Computed values

| Compound | Case | Theory | Result |
|---|---|---|---|
| Cu_Ir in IrSi(011) (Si-terminated, site depth 0.8 Å) | axis convention b < a < c | rev-vdW-DF2 | z(Cu) − z(top atoms of clean surface) -0.73 angstrom; off-centre displacement of the copper atom 0.20 angstrom; minimum Cu–Si interatomic distance 2.41 angstrom; minimum Cu–Ir interatomic distance 2.74 angstrom; Bader charge of the copper atom 0.07 e; largest host-lattice atomic displacement u_max 0.21 angstrom |
| substitutional Cu at the Al site 4.2 Å below the Al/Ru-terminated RuAl(110) surface | - | rev-vdW-DF2 | z(Cu) − z(top atoms of clean surface) -4.23 angstrom; off-centre displacement of the copper atom 0.01 angstrom; minimum Cu–Ru interatomic distance 2.57 angstrom; minimum Cu–Al interatomic distance 2.98 angstrom; Bader charge of the copper atom 0.04 e; largest host-lattice atomic displacement u_max 0.02 angstrom |
| hexagonal MoSi2(10-11) surface (Si-terminated) containing one Cu-on-Mo point defect at a depth of 1.7 Å | - | rev-vdW-DF2 | z(Cu) − z(top atoms of clean surface) -1.89 angstrom; off-centre displacement of the copper atom 0.23 angstrom; minimum Cu–Si interatomic distance 2.48 angstrom; minimum Cu–Mo interatomic distance 3.01 angstrom; Bader charge of the copper atom -0.06 e; largest host-lattice atomic displacement u_max 0.30 angstrom |
| one Cu atom filling a monovacancy 2.2 Å beneath the Ta(110) surface | - | rev-vdW-DF2 | z(Cu) − z(top atoms of clean surface) -2.40 angstrom; off-centre displacement of the copper atom 0.15 angstrom; minimum Cu–Ta interatomic distance 2.75 angstrom; Bader charge of the copper atom -0.64 e; largest host-lattice atomic displacement u_max 0.14 angstrom |
| Cu in place of one Rh atom 0.7 Å below the stepped Rh(211) surface | - | rev-vdW-DF2 | z(Cu) − z(top atoms of clean surface) -0.66 angstrom; off-centre displacement of the copper atom 0.09 angstrom; minimum Cu–Rh interatomic distance 2.62 angstrom; Bader charge of the copper atom 0.18 e; largest host-lattice atomic displacement u_max 0.05 angstrom |
| substitutional Cu at a lattice site 4.0 Å below the ferromagnetic Co(0001) surface | - | rev-vdW-DF2 | z(Cu) − z(top atoms of clean surface) -3.94 angstrom; off-centre displacement of the copper atom 0.02 angstrom; minimum Cu–Co interatomic distance 2.48 angstrom; Bader charge of the copper atom -0.08 e; change in the slab's magnetic moment -1.7 μB; largest host-lattice atomic displacement u_max 0.03 angstrom |